Simulation summary

formula	symmetry	case	method	remark	K (= Z*_w·ρ, j ∥ jump direction, negative along the electron flow) [μΩ cm]
cubic Ir	Fm-3m	impurity-diffusion jump of one magnesium atom into a neighboring iridium vacancy, 2.72 Å jump with fractional vector 0, 0.5, 0.5	r2SCAN + a wind-force scattering model	this method missed its lab check; its sign is often wrong in transition metals	28
orthorhombic zirconium silicide (ZrSi2)	Cmcm	exchange of a host Zr atom with a neighboring Zr vacancy, 3.64 Å jump with fractional vector 0, -0.21, -0.5	PBEsol + a wind-force scattering model	the same calculation in r2SCAN missed its lab check; another atom leaves its site on the way; its sign is often wrong in transition metals	172
Ru	P63/mmc	jump of one solute Sn atom into a neighboring Ru vacancy, 2.64 Å jump with fractional vector 0.33, 0.67, 0.5	RPBE + a wind-force scattering model	the same calculation in r2SCAN missed its lab check; its sign is often wrong in transition metals	94
hexagonal palladium silicide (Pd2Si)	P-62m	exchange of a host Pd atom with a neighboring Pd vacancy, 2.85 Å jump with fractional vector 0.26, 0.39, 0.5, from the 3f Pd site to the 3g Pd site	LAK + a wind-force scattering model	the same calculation in r2SCAN missed its lab check; the crystal distorts easily, so it may depend on the cell; may depend on the cell's size; another atom leaves its site on the way; its sign is often wrong in transition metals	-62
monoclinic Al-Mo compound Al8Mo3	C2/m	exchange of a host Mo atom with a neighboring Mo vacancy, 3.33 Å jump with fractional vector -0.19, 0, -0.32, from the 4i Mo site to an equivalent one, cell with β = 101°	LAK + a wind-force scattering model	the same calculation in r2SCAN missed its lab check; the scattering model may not suit this case; may be far off, as the crystal has few carriers; the calculated sign isn't robust; its sign is often wrong in transition metals	-3448
orthorhombic titanium silicide (TiSi2)	Fddd	exchange of a host Si atom with a neighboring Si vacancy, 2.79 Å jump with fractional vector 0.5, -0.18, 0, with a the shortest axis and c the longest	RPBE + a wind-force scattering model	the same calculation in r2SCAN missed its lab check; its sign is often wrong in transition metals	-272
cubic Rh	Fm-3m	impurity-diffusion jump of one palladium atom into a neighboring rhodium vacancy, 2.69 Å jump with fractional vector 0, 0.5, 0.5	LAK + a wind-force scattering model	the same calculation in r2SCAN missed its lab check; the calculated sign isn't robust; its sign is often wrong in transition metals	-17
tetragonal zirconium silicide (Zr2Si)	I4/mcm	exchange of a host Si atom with a neighboring Si vacancy, 2.65 Å jump with fractional vector 0, 0, -0.5	r2SCAN + a wind-force scattering model	this method missed its lab check; the scattering model may not suit this case; its sign is often wrong in transition metals	374
Au	Fm-3m	jump of one solute Co atom into a neighboring Au vacancy, 2.92 Å jump with fractional vector 0, 0.5, 0.5	r2SCAN + a wind-force scattering model	this method missed its lab check; rough, as its electronic state may switch along the path; two electronic states nearly tie, and the other would give another value; the functionals differ widely	-34
cubic Mo	Im-3m	impurity-diffusion jump of one indium atom into a neighboring molybdenum vacancy, 2.73 Å jump with fractional vector 0.5, 0.5, 0.5	RPBE + a wind-force scattering model	the same calculation in r2SCAN missed its lab check; its sign is often wrong in transition metals	33
orthorhombic Ni-Al compound Ni5Al3	Cmmm	exchange of a host Al atom with a neighboring Al vacancy, 2.78 Å jump with fractional vector 0, -0.28, 0.5, from the 2b Al site to the 4j Al site, with the a axis shorter than b	LAK + a wind-force scattering model	the same calculation in r2SCAN missed its lab check; the calculated sign isn't robust; its sign is often wrong in transition metals	16
tetragonal molybdenum silicide (Mo5Si3)	I4/mcm	exchange of a host Mo atom with a neighboring Mo vacancy, 2.72 Å jump with fractional vector 0.2, -0.2, 0, from the 16k Mo site to an equivalent one	PBEsol + a wind-force scattering model	the same calculation in r2SCAN missed its lab check; the calculated sign isn't robust; its sign is often wrong in transition metals	-5
cubic Al	Fm-3m	impurity-diffusion jump of one niobium atom into a neighboring aluminum vacancy, 2.83 Å jump with fractional vector 0, 0.5, 0.5	PBEsol + a wind-force scattering model	the same calculation in r2SCAN missed its lab check	-1237
tetragonal Ru-Al compound Ru2Al3	I4/mmm	exchange of a host Ru atom with a neighboring Ru vacancy, 3.02 Å jump with fractional vector 0, 0, -0.21	PBEsol + a wind-force scattering model	the same calculation in r2SCAN missed its lab check; its sign is often wrong in transition metals	-361
cubic Cu	Fm-3m	impurity-diffusion jump of one rhodium atom into a neighboring copper vacancy, 2.53 Å jump with fractional vector 0, 0.5, 0.5	RPBE + a wind-force scattering model	the same calculation in r2SCAN missed its lab check	-356
W	Im-3m	jump of one host W atom into a neighboring W vacancy, 2.74 Å jump with fractional vector 0.5, 0.5, 0.5	PBEsol + a wind-force scattering model	the same calculation in r2SCAN missed its lab check; the calculated sign isn't robust; its sign is often wrong in transition metals	62